Calculated properties

NbV₃ (space group No. 123) by SevenNet-l3i5 (machine-learned potential) → bulk modulus 180 GPa
Ga3NSbAs (space group Cc) by vdW-DF3-opt1 (remark: doubtful: it includes the strain energy of another functional's geometry) → formation energy -0.15 eV per atom
CsOsF6 (space group R-3), +3% uniaxial strain along [1-100] by vdW-DF-cx → net magnetic moment 0.38 μB per atom
Pt₅Ta (space group No. 12) by DFT (PBEsol) → calculated band gap 0.00 eV
K3NaTe4O10 (space group Pm) by DSH → calculated smallest direct gap 5.339 eV
W3MoSi2C6 (space group P3m1) by MS-B86bl → volume 12.0 Å³ per atom
AlGaScN₃ (space group No. 156), (0001) in-plane biaxial strain of -1.5% by DFT (r2SCAN) → lattice constant a 2.981 Å, lattice constant c 7.384 Å, density 5.367 g/cm³, mean distance to the nearest neighbour 2.091 Å, shortest distance from Al to its first shell of neighbours 2.060 Å, longest distance from Al to its first shell of neighbours 2.061 Å
VAg₃Te₄ (space group No. 215), (110) in-plane biaxial strain of +2% by DFT (r2SCAN) → calculated band gap 0.56 eV
ZnGaSnBi2Sb (space group Imm2) by DFT-LDA (remark: doubtful) → density of states within about 0.4 eV of the Fermi level 0.176 states/eV per atom
Al₃AuLa₃Si₂ (space group No. 189) by DFT (PBEsol) → formation energy -0.66 eV per atom
Bi₂S₂Se (space group No. 12) by HISS+SOC → calculated band gap 0.76 eV
InCu₄ (space group No. 87) by DFT (PBEsol) → formation energy 0.02 eV per atom